Calculated properties

Calculations on Pt at the Σ3 (111)[1-10] symmetric tilt grain boundary in fcc Cu (one solute atom per 0.66 nm²) with DFT-PBEsol (remark: only its sign in r2SCAN was checked against measurements) yield a change in Griffith work of interfacial separation per solute atom (Rice-Wang, negative if embrittling), solute at the energetically preferred site on either fracture surface of -0.13 eV.